First-principles data

GGA-PBEsol gives MgZnSn2O6 (magnesium zinc tin oxide) (space group R3) an average volume per atom of 11.4 Å^3/atom. r²SCAN gives TiWO5 (titanium tungsten oxide) (space group Pmn2_1) (under an applied pressure of 10 GPa) a computed electronic band gap of 1.17 eV. HSE06 gives In2BAlN4 (space group I-4) ((001) in-plane biaxial strain of +1%) a computed smallest direct gap of 2.531 eV. GGA-PBE gives HfSn3O8 (space group Pm) (-0.8% uniaxial strain along [100]) an average volume per atom of 18.6 Å^3/atom. PET-OMat-S (machine-learned potential) predicts that Cs4MnNi3F12 (cesium manganese nickel fluoride) (space group R-3m) has a stiffness matrix element C44 of 20.20 GPa, a ν_VRH of 0.292, a longitudinal acoustic velocity (polycrystalline average) of 4.018 km/s, a polycrystalline shear wave velocity of 2.178 km/s and a θD from the mean sound velocity of 282.0 K. GGA-PBEsol gives intermetallic ThCo2Sn2 (space group P4/nmm) (spins antiparallel between neighbouring (110) planes) a crystal density of 10.25 g/cm^3 and an average distance from each atom to its closest neighbor of 2.625 Å. vdW-DF-cx gives CaSrRu2O6 (calcium strontium ruthenium oxide) (space group Fm-3m) a magnetization M of 0.32 Bohr magnetons per atom. GGA-PBEsol predicts that TlInTi2S6 (thallium indium titanium sulfide) (space group Pmm2) (using the TlGaTi2S6 cell parameters) has an average distance from each atom to its closest neighbor of 2.392 Å and a mean bond length between the In site and its 4 nearest neighbours of 2.494 Å.